Compound & Symmetry & Method & Computed onset–gap separation (E_onset − E_gap) [eV] & Direct-transition absorption onset at α = 10 × 10⁴ cm⁻¹ [eV] & α at 589 nm (direct transitions only) [per μm] & Ideal solar cell efficiency η (thickness L = 0.5 μm, direct absorption) [%] \\
\hline
N2SeSr4 & Cmcm & r2SCAN shifted to the HSE06 gap & 0.36 & 2.12 & 9.5 & 22.1 \\
BrClRh2S2 & Cm & r2SCAN+rVV10 shifted to the HSE06 gap & 0.29 & 2.64 & 0.56 & 17.9 \\
BiCs2LaSe4 & P2/m & r2SCAN shifted to the HSE06 gap+SOC & 0.27 & 2.43 & 0.92 & 17.4 \\
AsBaS4Tl & P21/m & r2SCAN+rVV10 shifted to the HSE06 gap & 0.50 & 3.47 & 0.00 & 3.9 \\